DFT results

Compound & System & Functional & Remark & Result \\
\hline
Sr3Ti2O7:La,Sc (RP structure, 1 La_Sr and 1 Sc_Ti per 2 f.u.) & lowest arrangement found, stress-free, space group P1, the ideal Ruddlesden-Popper cell's axes a ≤ b, single domain at 0 K and fixed strain & DFT (PBEsol) & the same calculation in r2SCAN+rVV10 missed its lab check; the cell is polar, so this may be a frozen ferroelectric's response & average static dielectric constant 59.8; static dielectric tensor component ε_aa 98.1; static permittivity in the b direction 56.2; zero-frequency relative permittivity for E ∥ c 25.0 \\
rutile TiO2 & (101) film at +2% biaxial strain, space group P1, the ideal rutile cell's axes, single domain at 0 K and fixed strain & DFT-LDA & the same calculation in r2SCAN+rVV10 missed its lab check; its symmetry isn't settled; undoped rutile TiO2 comes out much too soft & average static dielectric constant 445; through-thickness static relative permittivity 386; static dielectric tensor component ε_aa 301; static permittivity in the b direction 262; zero-frequency relative permittivity for E ∥ c 770 \\
t-Hf0.5Zr0.5O2:Be (P42/nmc) with 3.12% Be on the cation sublattice and 1.56% charge-compensating V_O on the O sublattice & fully relaxed Zr16Hf15BeO63 supercell, one special quasi-random structure & DFT (PBEsol) & the same calculation in r2SCAN+rVV10 missed its lab check; the tetragonal cell is distorted, and is tetragonal only on average; the cell is held, and may deform if free & average clamped static dielectric constant 41.5; lowest eigenvalue of the clamped static dielectric tensor 20.9; intermediate principal low-frequency dielectric constant at constant strain, ionic plus electronic 47.2; highest principal static k value at fixed strain 56.6 \\
monoclinic HfO2, space group P21/c, with Sn substituted on 18.8% of the cation sublattice & fully relaxed Hf26Sn6O64 supercell, one special quasi-random structure & DFT (PBEsol) & - & average clamped static dielectric constant 18.6; lowest eigenvalue of the clamped static dielectric tensor 15.0; intermediate principal low-frequency dielectric constant at constant strain, ionic plus electronic 18.9; highest principal static k value at fixed strain 21.7 \\
anatase-phase TiO2 with 1 In substituted for Ti and 1 H inserted interstitially in a cell of 8 formula units & single-domain Cm phase, lowest-energy configuration sampled, clamped at its stress-free lattice, 0 K, parent anatase axes ordered a ≤ b & DFT (PBEsol) & the same calculation in r2SCAN+rVV10 missed its lab check & average static dielectric constant 58.3; static dielectric tensor component ε_aa 80.4; static permittivity in the b direction 67.7; zero-frequency relative permittivity for E ∥ c 26.9 \\
(Y,Ga):ZrO2, tetragonal P42/nmc, 6.25% Y plus 6.25% Ga cation-site substitution with compensating vacancies on 3.12% of O sites & fully relaxed Zr28Y2Ga2O62 supercell, one special quasi-random structure & r2SCAN+rVV10 & this method missed its lab check & average clamped static dielectric constant 30.6; lowest eigenvalue of the clamped static dielectric tensor 27.3; intermediate principal low-frequency dielectric constant at constant strain, ionic plus electronic 29.1; highest principal static k value at fixed strain 35.5 \\
m-phase ZrO2 (P21/c) containing lanthanum at 6.25% and molybdenum at 3.12% of all cations & fully relaxed Zr29La2MoO64 supercell, one special quasi-random structure & DFT-LDA & - & average clamped static dielectric constant 21.0; lowest eigenvalue of the clamped static dielectric tensor 16.8; intermediate principal low-frequency dielectric constant at constant strain, ionic plus electronic 21.9; highest principal static k value at fixed strain 24.1 \\
t-HfO2:Sc (P42/nmc) with 12.5% Sc on the cation sublattice and 3.12% charge-compensating V_O on the O sublattice & epitaxially strained to the (111) plane of the polar phase at +2% biaxial strain, in its own lowest-energy orientation, single Hf28Sc4O62 SQS & DFT-LDA & the same calculation in r2SCAN+rVV10 missed its lab check; the tetragonal cell is distorted, and is tetragonal only on average & average clamped static dielectric constant 26.0; static relative permittivity perpendicular to the film plane, strain held fixed, 4-fold axis inclined about 55° to the normal 22.4; lowest eigenvalue of the clamped static dielectric tensor 20.0; intermediate principal low-frequency dielectric constant at constant strain, ionic plus electronic 27.8; highest principal static k value at fixed strain 30.3 \\
anatase-type TiO2 with Ti-site co-doping by 2 Sc and 2 Ta per 8 formula units & energetically most favorable arrangement found, stress-free cell (P-1), referred to ideal anatase axes with a ≤ b, mechanically clamped single-domain response at 0 K & DFT-LDA & the same calculation in r2SCAN+rVV10 missed its lab check & average static dielectric constant 50.9; static dielectric tensor component ε_aa 87.7; static permittivity in the b direction 47.3; zero-frequency relative permittivity for E ∥ c 17.7 \\
monoclinic Hf0.5Zr0.5O2, space group P21/c, with Si substituted on 9.38% of the cation sublattice & fully relaxed Zr15Hf14Si3O64 supercell, one special quasi-random structure & DFT (PBEsol) & the monoclinic phase is strongly distorted & average clamped static dielectric constant 19.8; lowest eigenvalue of the clamped static dielectric tensor 17.0; intermediate principal low-frequency dielectric constant at constant strain, ionic plus electronic 19.6; highest principal static k value at fixed strain 22.9 \\
monoclinic ZrO2 (P21/c) with compensating vacancies on 3.12% of the O sites and 6.25 cat.% Sr successively filling adjacent cation planes perpendicular to the b axis of the polar phase & no applied stress or strain, modeled with a Zr30Sr2O62 cell & HSE06 hybrid DFT & - & average clamped static dielectric constant 19.8; lowest eigenvalue of the clamped static dielectric tensor 17.1; intermediate principal low-frequency dielectric constant at constant strain, ionic plus electronic 20.9; highest principal static k value at fixed strain 21.3 \\
monoclinic Hf0.5Zr0.5O2, space group P21/c, with Ce substituted on 12.5% of the cation sublattice & fully relaxed Hf14Zr14Ce4O64 supercell, one special quasi-random structure & r2SCAN+rVV10 & - & average clamped static dielectric constant 20.3; lowest eigenvalue of the clamped static dielectric tensor 17.1; intermediate principal low-frequency dielectric constant at constant strain, ionic plus electronic 20.9; highest principal static k value at fixed strain 22.8 \\
anatase-type TiO2 with Zr occupying 1 of the Ti sites in 8 formula units & stress-free, space group P-42m, the ideal anatase cell's axes a ≤ b, single domain at 0 K and fixed strain & DFT-LDA & the same calculation in r2SCAN+rVV10 missed its lab check & average static dielectric constant 50.4; static dielectric tensor component ε_aa 63.1; static permittivity in the b direction 63.1; zero-frequency relative permittivity for E ∥ c 25.1 \\
t-HfO2:Mg (P42/nmc) with 3.12% Mg on the cation sublattice and 1.56% charge-compensating V_O on the O sublattice & epitaxially strained to the (111) plane of the polar phase at +3% biaxial strain, in its own lowest-energy orientation, single Hf31MgO63 SQS & DFT (PBEsol) & the same calculation in r2SCAN+rVV10 missed its lab check; the tetragonal cell is distorted, and is tetragonal only on average & average clamped static dielectric constant 41.0; static relative permittivity perpendicular to the film plane, strain held fixed, 4-fold axis inclined about 55° to the normal 24.4; lowest eigenvalue of the clamped static dielectric tensor 18.1; intermediate principal low-frequency dielectric constant at constant strain, ionic plus electronic 25.7; highest principal static k value at fixed strain 79.1 \\
a (001) superlattice of rutile TiO2 and GeO2 & 7 and 1 cation planes in turn, stress-free, space group C2/m, the ideal rutile cell's axes a ≤ b, single domain at 0 K and fixed strain & DFT-LDA & the same calculation in r2SCAN+rVV10 missed its lab check; undoped rutile TiO2 comes out much too soft & average static dielectric constant 175; total (electronic + ionic) out-of-plane dielectric constant 161; static dielectric tensor component ε_aa 182; static permittivity in the b direction 182; zero-frequency relative permittivity for E ∥ c 161 \\
HfO2 (polar orthorhombic, No. 29) doped with Sc and Ta on 3.12% and 3.12% of the cation sites respectively & fully relaxed Hf30ScTaO64 supercell, one special quasi-random structure & DFT (PBEsol) & - & average clamped static dielectric constant 22.6; static relative permittivity ε_r along the long axis a at constant strain 20.2; ε_b at fixed strain (static) 25.1; polar-axis (c) static dielectric constant, strain-clamped 22.6 \\
Hf0.5Zr0.5O2:Y (18.8 cat%) in the monoclinic P21/c phase with compensating V_O on 4.69% of sites & fully relaxed Hf13Zr13Y6O61 supercell, one special quasi-random structure & r2SCAN+rVV10 & - & average clamped static dielectric constant 17.6; lowest eigenvalue of the clamped static dielectric tensor 15.6; intermediate principal low-frequency dielectric constant at constant strain, ionic plus electronic 18.1; highest principal static k value at fixed strain 19.1 \\
perovskite-type SrHfO3 in which magnesium replaces 1 of the strontium atoms in 8 formula units & stress-free, space group Pm, pseudocubic axes a ≤ b ≤ c, single domain at 0 K and fixed strain & DFT (PBEsol) & the same calculation in r2SCAN+rVV10 missed its lab check & average static dielectric constant 27.2; static dielectric tensor component ε_aa 27.2; static permittivity in the b direction 27.4; zero-frequency relative permittivity for E ∥ c 26.9 \\
ZrO2 in the monoclinic P21/c phase with cation-site fractions of 12.5% Al and 6.25% Ti and a compensating O-site vacancy fraction of 3.12% & fully relaxed Zr26Al4Ti2O62 supercell, one special quasi-random structure & r2SCAN meta-GGA & - & average clamped static dielectric constant 20.5; lowest eigenvalue of the clamped static dielectric tensor 16.9; intermediate principal low-frequency dielectric constant at constant strain, ionic plus electronic 20.2; highest principal static k value at fixed strain 24.5 \\
polar orthorhombic (Pca21) ZrO2 with Ge on 3.12% of the cation sites and uncompensated vacancies on 3.12% of the O sites & stress-free, one quasi-random Zr31GeO62 cell & r2SCAN meta-GGA & not checked against measurements & average clamped static dielectric constant 26.2; mean high-frequency relative permittivity 5.28; static relative permittivity ε_r along the long axis a at constant strain 21.6; ε_b at fixed strain (static) 28.5; polar-axis (c) static dielectric constant, strain-clamped 28.6 \\
t-HfO2:Eu (P42/nmc) with 6.25% Eu on the cation sublattice and 1.56% charge-compensating V_O on the O sublattice & fully relaxed Hf30Eu2O63 supercell, one special quasi-random structure & HSE06 hybrid DFT & the same calculation in r2SCAN+rVV10 missed its lab check; the tetragonal cell is distorted, and is tetragonal only on average; the cell is held, and may deform if free & average clamped static dielectric constant 34.8; lowest eigenvalue of the clamped static dielectric tensor 22.1; intermediate principal low-frequency dielectric constant at constant strain, ionic plus electronic 36.7; highest principal static k value at fixed strain 45.7 \\
rutile TiO2 supercell (12 formula units) containing 1 oxygen vacancy and 2 Lu substituting for Ti & lowest arrangement found, stress-free, space group Pm, the ideal rutile cell's axes a ≤ b, single domain at 0 K and fixed strain & DFT (PBEsol) & the same calculation in r2SCAN+rVV10 missed its lab check; the rutile cell can't hold a distortion that may lower it; the cell is polar, so this may be a frozen ferroelectric's response; undoped rutile TiO2 comes out much too soft & average static dielectric constant 47.8; static dielectric tensor component ε_aa 44.5; static permittivity in the b direction 44.5; zero-frequency relative permittivity for E ∥ c 54.5 \\
monoclinic (P21/c) ZrO2 with Ce on 6.25% of the cation sites & clamped to the polar phase's (001) plane at +3% biaxial strain, in its own lowest orientation, one quasi-random Zr30Ce2O64 cell & DFT-LDA & not checked against measurements & average clamped static dielectric constant 20.5; ε_r,⊥ (static, clamped), long axis and twofold axis in the film's plane 22.7; mean high-frequency relative permittivity 5.41; lowest eigenvalue of the clamped static dielectric tensor 17.6; intermediate principal low-frequency dielectric constant at constant strain, ionic plus electronic 21.3; highest principal static k value at fixed strain 22.7 \\
polar Pca2₁ Hf0.5Zr0.5O2 with anion-site N at 6.25% and charge-compensating O vacancies at 3.12% of the O sites & fully relaxed Hf16Zr16O58N4 supercell, one special quasi-random structure & DFT (PBEsol) & - & average clamped static dielectric constant 28.3; static relative permittivity ε_r along the long axis a at constant strain 22.6; ε_b at fixed strain (static) 28.9; polar-axis (c) static dielectric constant, strain-clamped 33.5 \\